Q: What does PBE+D3(BJ) give for calcite-type CCdO<sub>3</sub> (remark: doubtful: it includes the strain energy of another functional's geometry)?
A: The energy of formation is -1.34 eV per atom.
When CCdO3 (R-3c) is measured, the formation enthalpy is -750.6 kJ/mol.

Q: What does WC give for tantalum niobium nitride (TaNb<sub>2</sub>N<sub>3</sub>) (space group P-62m)?
A: The energy of formation is -1.56 eV per atom.